Computed values

reaction Ni(Me-amd)2* → Ni(Me-amd)* + Me-amd* on Al/Ni-terminated NiAl(110) precovered with 1.8 CH3CH(CH2)CH3 per nm², 1.64 nm² cell, Me-amd: N,N'-dimethylacetamidinate / harmonic transition-state theory on optB88-vdW//rev-vdW-DF2 (remark: the same calculation in rev-vdW-DF2 missed its lab check on clean surfaces' barriers; may be too fast, as any rise to the separated fragments isn't counted) / log10 of the forward rate coefficient in s⁻¹ at 200 °C 5.2 / log10 of the forward rate coefficient in s⁻¹ at 300 °C 6.8 / log10 of the forward rate coefficient in s⁻¹ at 400 °C 7.9 / log10 of the reactive sticking probability at 300 °C, assuming no blocking by the layer 0.0
zinc blende GaP, Ga-site Mn (Mn_{Ga}), M_tot = 4 μ_B at q = 0, M_tot = 5 μ_B at q = -1 / DD-r²SCAN + one-dimensional multiphonon theory with HSE06 coupling (remark: from an extrapolated curve; other routes probably dominate; such values missed their lab check badly, and real capture can be far faster) / σ_p (direct multiphonon, 300 K, q = -1) 1.1e-15 cm²
the reaction MoO2Cl2* → MoOCl2* + O* on Si-terminated Mo3Si(110) precovered with 8.9 Si per nm², 1.35 nm² cell / rev-vdW-DF2 (remark: this method missed its lab check on clean surfaces' barriers) / apparent activation energy relative to the gas-phase reactant -2.11 eV / ΔE_TS relative to the clean surface (gas-phase reference for both) 0.14 eV
V on Ru's site in amorphous Ru50Ti50, mean over sites / RPBE on r²SCAN geometries (remark: not checked against measurements; a learned potential made the glass) / substitution energy relative to bulk V and bulk Ru 0.52 eV
the reaction Co(tmeda)Cl2(g) + 2/3 BH3(g) → Co(s) + CH3N(CH3)CHCHN(CH3)CH3(g) + 2/3 BCl3(g) + 2 H2(g), tmeda: tetramethylethylenediamine / ωB97M(2) with measured sublimation enthalpies (remark: the same calculation in ωB97M-V missed its lab check) / ΔH(298 K) of reaction 1.09 eV
SiH₂I₂ + TiCl₄ → SiHClI₂ + TiHCl₃ (gas-phase ligand exchange) / ωB97X-D3(BJ) / reaction entropy ΔS_r (298 K, 1 bar) 20.9 J/(mol K) / zero-point vibrational energy contribution to the heat of reaction -4.0 kJ mol⁻¹
amorphous indium gallium zinc oxide with an atomic ratio of In:Ga:Zn = 3:2:1, In atom (bonded to 5 O and 1 H; to 6 O without the defect; 1.97 Å from the defect) at an O vacancy holding one H (charge +1; as H on metal; the missing O was bonded to 2 In and 1 Ga; nearest metals In at 1.9 Å, In at 2.1 Å, Ga at 2.7 Å, Ga at 3.1 Å and Ga at 3.4 Å) / LAK on r²SCAN geometries (remark: such values missed their lab check, which had only other elements; a learned potential made the glass) / ¹¹⁵In quadrupole coupling C_Q (eQV_zz/h) 130 MHz
amorphous InGaZnO₄ slab bearing 6.9 OH per square nanometer of surface, band of the symmetric C-H stretch of CH3 bonded to C (3 modes per cell) at the reacting site before the step O-H* + O-SiH2(NHtBu)* → (O)2SiH2* + tBuNH2 (earlier: SiH2(NHtBu)2 binds at O-H and loses NHtBu as tBuNH2), 1.2 nm² surface cell / r²SCAN+rVV10 (remark: one small patch, and a learned potential made the glass) / average bond length for the stretching mode 1.095 Å / Cartesian force constant of the bonded pair projected onto the bond axis 29.3 eV/Å²
α-Al₂O₃, Al-site Au (Au_{Al}), M_tot = 2 μ_B at q = 0, M_tot = 1 μ_B at q = -1 / HISS (remark: such barriers missed their lab check, and real ones can be far lower) / Marcus-theory energy barrier to electron capture, initial charge 0 2.27 eV / classical hole capture barrier at charge -1 from the configuration coordinate diagram 1.66 eV / Marcus-theory energy barrier to hole capture, initial charge -1 1.19 eV
c-In₂O₃, O-site C next to interstitial H (C_{O}–Hᵢ), spin magnetic moments of 0 and 1 μB in charge states +3 and +2, respectively, metastable in charge state +3 / HISS (remark: it has rearranged away from the named sites; one charge is never the lowest (negative U); such values missed their lab check) / E(q = +3, R_eq of q = +2) − E(q = +3, R_eq of q = +3) 1.38 eV / electron–phonon coupling strength (Huang–Rhys factor) in charge state +3, from the geometry of charge state +2 54 / effective phonon energy at charge +3, +3/+2 configuration coordinate 23 meV / E(q = +2, R_eq of q = +3) − E(q = +2, R_eq of q = +2) 1.43 eV / electron–phonon coupling strength (Huang–Rhys factor) in charge state +2, from the geometry of charge state +3 45 / effective phonon energy at charge +2, +3/+2 configuration coordinate 29 meV
Ti₂AlC (P6₃/mmc), V_Al–P complex, P adjacent to 6 Ti and 6 Al / r²SCAN / ħω_min of the three P normal modes (frozen host) 16 meV / P vibrational energy ħω (middle of three modes, frozen host lattice) 16 meV / highest P vibrational frequency ħω in the rigid-lattice approximation 28 meV
hydrolysis of the Si–N bond in the silicon nitride cluster model SiF₃-N(SiH₃)₂ by water in aqueous solution, +4 explicit H2O, pure H2O, associative / ωB97M-V/C-PCM//B3LYP-D4 (remark: this method missed its lab check; the change with temperature is unreliable; ωB97M-V's Si-N barriers are far below those from measured etch rates) / log10 of the per-bond transition state theory rate in s⁻¹ at 80 °C in pure H2O 4.9 / log10 of the per-bond transition state theory rate in s⁻¹ at 160 °C in pure H2O 4.4
ferroelectric orthorhombic HfO₂, O-site F next to Hf-site Si (F_{O}–Si_{Hf}), charge 0, spin 1/2, on the O site with 3 Hf at a mean 2.10 Å, about C1 symmetry, nucleus: Hf with 7 O at 2.02 to 2.26 Å, 3.39 Å from the atom with the most spin / HSE06 (remark: this charge is never the stable one; the electron may be partly the host's own; the isotropic part lacks core polarization) / hafnium-177 hyperfine interaction tensor eigenvalue closest to zero 14.2 MHz / ¹⁷⁷Hf HFC principal value A_ii (second largest in magnitude) 14.5 MHz / ¹⁷⁷Hf principal hyperfine coupling constant (largest in magnitude) 17.4 MHz
CHC(O)O(ads) → CC(O)O(ads) + H(ads) on the Ir(100) surface / harmonic transition-state theory on optB88-vdW//rev-vdW-DF2 (remark: the same calculation in rev-vdW-DF2 missed its lab check on barriers) / log10 of the forward rate coefficient in s⁻¹ at 200 °C 2.9 / log10 of the forward rate coefficient in s⁻¹ at 300 °C 4.8 / log10 of the forward rate coefficient in s⁻¹ at 400 °C 6.1 / log10 of the reverse reaction rate per site in s⁻¹ at unit coverages and 300 °C 6.0
gaseous BiO, name: bismuth monoxide / binary-encounter-Bethe (BEB) theory on Hartree-Fock orbitals with an ωB97M-V threshold (remark: not checked against measurements) / total ionization cross section at an incident electron energy of 10 eV 0.255 Å² / total ionization cross section at an incident electron energy of 12 eV 0.691 Å² / total ionization cross section at an incident electron energy of 15 eV 1.68 Å²
ZnO(10-10) (wurtzite), hydroxylated, with 3.0 terminal OH/nm², 3.0 bridging OH/nm² and 3.0 H₂O/nm², O atom (in C5H7O2; bonded to C, and to Zn of the surface; one of 2 alike) of reacted acetylacetone (enol) (split into C5H7O2 (on Zn) and H (on O)), surface coverage 0.75 nm⁻² / r²SCAN ΔSCF on r²SCAN+rVV10 geometries (remark: other products may be lower) / E_B(O 1s) (adsorbate-free surface E_vac = 0, calibrated to one experimental line) 535.98 eV / O 1s chemical shift referenced to the substrate's own O 1s line 1.03 eV / O 1s core-level shift excluding final-state screening, relative to the same line of the substrate 0.18 eV / O 1s core-level shift from the substrate line (final-state part only) 0.85 eV
zinc blende SiC, Si-site Zn (Zn_{Si}), 3C polytype, charge +1, spin 3/2, about Td symmetry, nucleus: C with 4 Si at 1.88 to 1.89 Å, 6.02 Å from the atom with the most spin, mean of 12 alike / r²SCAN on HSE06 geometries (remark: in a test radical the isotropic part was over 25% off the all-electron value) / ¹³C isotropic hyperfine parameter a_iso 0.81 MHz / ¹³C anisotropic hyperfine parameter b (A∥ = a + 2b) 0.52 MHz
Ni₂Si (Pnma), Taᵢ migration, lattice parameters b < a < c / r²SCAN / tantalum Bader net charge in the minimum-energy state 1.31 e / Ta magnetic moment in the lowest-energy configuration 0 μ_B / relaxation volume in the lowest-energy state 27.2 Å3 / shortest Ta–Si interatomic distance in the most stable configuration 2.53 Å / shortest Ta–Ni interatomic distance in the most stable configuration 2.61 Å
amorphous indium gallium zinc oxide with an atomic ratio of In:Ga:Zn = 4:2:3, In atom (neighbours O at 2.00, 2.05, 2.07 and 2.08 Å; nearest metal Ga at 3.17 Å; 2.9 Å from the defect) at an O vacancy holding one H (charge 0; as H on metal; the missing O was bonded to 2 In and 1 Zn; nearest metals Zn at 1.9 Å, In at 1.9 Å, In at 2.9 Å, In at 2.9 Å and Ga at 3.2 Å) / HSE06 on r²SCAN geometries (remark: not checked against measurements; a learned potential made the glass; this method's Ga and In couplings were 30 to 70% too small in two measured radicals; the isotropic part lacks core polarization; this form is never the stable one in HSE06) / isotropic ¹¹⁵In HFCC -26.3 MHz / ¹¹⁵In A-tensor principal value (smallest by absolute value) -25.6 MHz / ¹¹⁵In hyperfine coupling tensor principal component (intermediate in magnitude) -25.7 MHz / ¹¹⁵In hyperfine coupling tensor principal component (largest in magnitude) -27.7 MHz
rutile (TiO₂), Ti-site Tc (Tc_{Ti}), M_tot = 2 μ_B at q = +1, M_tot = 3 μ_B at q = 0 / HSE06 (remark: depends on the cell's size; such energies were too low in their lab check) / vertical emission energy for radiative electron capture at charge state +1 0.97 eV / vertical photoionization energy for electron emission from charge state 0 2.83 eV
InP (F-43m), copper interstitial at the P-core 30-degree Shockley partial, Burgers vector 1/6⟨112⟩, line along ⟨110⟩, glide plane (111), core structure: glide set, with its core atoms paired along the line, one defect per 16.7 Å of line / r²SCAN / nearest-neighbour distance of Cu in the bulk, charge state +1 2.38 Å / Löwdin charge of Cu in the bulk, charge state +1 0.81 e
baddeleyite (ZrO₂), Zr-site Hf next to an O vacancy (Hf_{Zr}–V_{O}), charge +2, on the O site with 3 Zr at 2.05 to 2.16 Å, atom: O with 3 Zr at 2.10 to 2.42 Å and 1 Hf at 2.13 Å, 2.1 Å from the defect / r²SCAN / net Bader charge on O in the ground state -1.38 e / Δq_Bader(O) relative to the pristine bulk -0.02 e
Si–Ge bond cleavage in Si(OH)₃-GeH₃ (SiGe cluster model) by OH⁻ and N(CH₃)₄⁺ in aqueous solution, associative mechanism, 3 additional explicit waters, preformed etchant complex at 1 mol/L / r²SCAN-D4/SMD//B3LYP-D4 (remark: this method missed its lab check; ωB97M-V's barriers for Ge and SiGe are far above those from measured etch rates) / maximum Gibbs energy rise from the reactants or any minimum to a later transition state at 25 °C 60.0 kJ mol⁻¹ / decadic logarithm of the Eyring–Polanyi rate per bond in s⁻¹ at 25 °C with the pre-formed etchant complex at 1 mol dm⁻³ 2.3
aqueous Si-N bond scission in Si(NH₂)₂(OH)-NHSiH₃ (a cluster representing silicon nitride) by H₃PO₄ in the presence of H₃O⁺, associative mechanism, 3 additional explicit waters, preformed etchant complex at 1 mol/L / ωB97M-V/C-PCM//B3LYP-D4 (remark: this method missed its lab check) / ΔG(INT3, adduct) vs. separated reactants at 25 °C -70.0 kJ mol⁻¹